gas-phase ion-pair formation e⁻ + S(NEtMe)2 → S(NEtMe)⁻ + NEtMe⁺ (rearranged) + e⁻
functional: PBE0-D3(BJ)//ωB97X-D3(BJ)
remark: not checked against measurements
reaction threshold energy from thermochemistry at 0 K: 6.11 eV

transition state (TS) of RhF6 + SiH3N(CH3)2 → Rh(N(CH3)2)F5 + SiH3F, a gas-phase ligand exchange, quartet spin surface
functional: ωB97X-D3(BJ)
length of the forming Si–F bond: 1.64 Å
MBO of the forming Si–F bond: 0.88

product complex of the gas-phase ligand exchange Rh(hfac)(CO)2 + SiH3N(CH3)2 → Rh(N(CH3)2)(CO)2 + SiH3OC(CF3)(CHC(CF3)(O)), singlet; hfac: hexafluoroacetylacetonate
functional: ωB97X-D3(BJ)
molar entropy at 298 K and 1 bar referenced to the isolated reactants: -206.7 J/(mol K)
additional inter-reactant Rh–Si bond distance: 2.69 Å
Mayer bond order (MBO) of the additional Rh–Si bond linking the reactants: 0.23
additional inter-reactant Rh–H bond distance: 1.68 Å
Mayer bond order (MBO) of the additional Rh–H bond linking the reactants: 0.48
net charge of the first reactant fragment from Hirshfeld population analysis: 0.06 e

AlAs8Ga7 (F-43m, cubic), F in an interstitial position, ordered phase of the alloy
functional: r2SCAN meta-GGA
nearest-neighbour distance dNN of F (neighbour: Al), charge +1: 1.76 Å
nearest-neighbour distance dNN of F (neighbour: Al), charge -1: 1.82 Å